Computed values

[DFT-r2SCAN] Ru₃Ta, slab model of the (0001) surface, about 9 Å thick, with Al for the outermost Ru: mean density of states in a window of roughly ±0.2 eV centred on E_F = 0.810 states/eV per atom
[DFT-PBEsol] Ge₃SiC (Cm, #8), (010)-oriented surface, 5.5 Å film: ionization potential = 4.59 eV
[DFT (LDA)] Zr6CO2, (10-10) film, about 15 Å thick (on the ordered crystal's own axes): mean density of states in a window of roughly ±0.2 eV centred on E_F = 0.836 states/eV per atom
[MS-B86bl] MoW₃Nb₃Ta (R3m, #160), neutral antisite Nb on the W sublattice (next to 1 Mo, 4 Nb, 3 Ta and 6 W), 32-atom cell: mean density of states in a window of roughly ±0.4 eV centred on E_F = 0.766 states/eV per atom
[DD-RSH-CAM] CaGe₂O₅ (P1̄, #2), Ge-site As (site 3 of 3), 1 in 8: computed HOMO-LUMO gap = 2.836 eV, net spin magnetic moment per cell = 1 μB, largest on-site spin moment = 0.303 μB
[DFT-HSE06] Bi₂Ge₃O₉ (P6₃/m, #176), Ge-site Ga, 1 in 6: computed width of the largest electronic gap close to E_F = 4.259 eV, computed HOMO-LUMO gap = 0.000 eV
[DFT-r2SCAN] Al₄Mn₅Ta (P4/mmm, #123), Mn-site Re (site 2 of 3), 1 in 20 (remark: doubtful: the cells may be in different spin or electronic states, so their differences needn't come from the stated change): mean density of states in a window of roughly ±0.4 eV centred on E_F = 0.602 states/eV per atom, DOS spin polarization near E_F = -24.76 %, net spin magnetic moment per cell = 51 μB
[DFT-HSE06] InNb₃ (P4/mmm, #123), (110)-oriented surface, 7.2 Å film: mean density of states in a window of roughly ±0.2 eV centred on E_F = 0.695 states/eV per atom